Crystal	Symmetry	Case	Theory	Remark	Result
Pb2MgSnTe4	R3m	-2% isotropic strain within the (11-20) plane	CHGNet 0.3.0 (machine-learned potential)	-	strain energy 1.714 meV/atom; mean in-plane stress (negative in compression) -0.459 GPa
VS2	P6_3mc	-	PBEsol+DMFT	not the ground state	largest lasting magnetic moment of any d shell in the paramagnetic regime 0.428 μB; largest instantaneous d-shell moment m_inst 1.838 μB; ratio of the quasiparticle effective mass to the band mass 1.429
Pt3CuAl2	P3m1	-	GGA-PBEsol	-	density ρ 13.42 g/cm^3; nearest-neighbor distance averaged over all atoms 2.555 Å; lattice constant a 2.817 Å; c lattice constant 12.65 Å; avg. NN distance at the Pt site (12 neighbors) 2.749 Å
TiPt2S2Se4	P3m1	-	rVV10	-	enthalpy of formation -0.65 eV/atom